Compound; Symmetry; Case; Theory; Remark; Principal ²⁵Mg hyperfine value (smallest in size) [MHz]; Principal ²⁵Mg hyperfine value (middle in size) [MHz]; Principal ²⁵Mg hyperfine value (largest in size) [MHz]
periclase (magnesium oxide); -; Tc dopant on a Mg site (Tc_Mg), charge +2, spin 3/2, about Oh symmetry, nucleus: Mg with 6 O at 2.05 to 2.15 Å, 3.04 Å from the atom with the most spin, mean of 12 alike; HSE06; the isotropic part lacks core polarization; -0.38; -0.39; -0.89
ordered Hf0.5Zr0.5O2; Pc; Ta dopant on a Hf site complexed with a Mg dopant on a Hf site (Ta_Hf–Mg_Hf), polar orthorhombic phase, Hf and Zr in alternate (001) planes, charge 0, spin 1/2, about C1 symmetry, nucleus: Mg with 6 O at 2.08 to 2.29 Å, part of the defect, 2.1 Å from the atom with the most spin; HSE06; the isotropic part lacks core polarization; 2.25; 2.99; 3.03
β-Ga2O3; C2/m; Mg on Ga's site next to Mg on Ga's site, charge 0, spin 1, on the Ga site with 4 O at a mean 1.84 Å and the Ga site with 6 O at a mean 2.00 Å, about C1 symmetry, nucleus: Mg with 6 O at 2.01 to 2.13 Å, part of the defect, 2.08 Å from the atom with the most spin; HSE06; the isotropic part lacks core polarization; 0.83; 1.20; 1.26
4H-silicon carbide; -; Mg dopant on a Si site complexed with a Mg dopant on a Si site (Mg_Si–Mg_Si), 4H polytype, charge 0, spin 2, on the hexagonal site of Si and the quasi-cubic site of Si, about C1 symmetry, nucleus: Mg with 4 C at 2.06 to 2.13 Å, part of the defect, 2.06 Å from the atom with the most spin; HSE06; "a state with opposed spins is lower; the ground state is unsure; the isotropic part lacks core polarization"; 4.48; 4.94; 6.66